DFT results

Compound, Space group, Theory, Mean atomic volume [Å^3/atom]
In2Au3Pr, "P63/mmc, #194", PBEsol, 21.4